Computed values

Au2 Sb1 (C2/m) by r2SCAN -> average Bader charge of Au -0.32 e, average Bader charge of Sb 0.63 e